reaction Ru(PhEt)(chd)* → Ru(cyclo[CH2CHCHCHCHCH])(PhEt)* + H* on Ru(0001) precovered with 5.0 O per nm², 1.59 nm² cell, PhEt: ethylbenzene, chd: 1,3-cyclohexadiene by rev-vdW-DF2 => C-H distance in the transition state (breaking bond) 1.63 Å, magnitude of the transition state's imaginary frequency (rigid slab) 829 cm-1, net Bader charge on the adsorbate in the transition state 0.07 e, zero-point correction to the forward barrier -0.14 eV
surface reaction CH₂C(O)O* + O* ⟶ CHC(O)O* + OH* on the Mo(110) slab by rev-vdW-DF2 => C-H distance in the transition state (breaking bond) 1.65 Å, H-O distance in the transition state (forming bond) 1.18 Å, magnitude of the transition state's imaginary frequency (rigid slab) 1277 cm-1, net Bader charge on the adsorbate in the transition state -2.22 e, zero-point correction to the forward barrier -0.15 eV